Simulation summary

8-layer 3R-WS₂ (AbA BcB CaC AbA BcB CaC AbA BcB) (stacking notation starts at the bottom, capitals mark anions) was studied in r²SCAN+rVV10, where its interlayer distance between the facing atomic planes of layers 7 and 8 from the bottom equals 3.132 Å.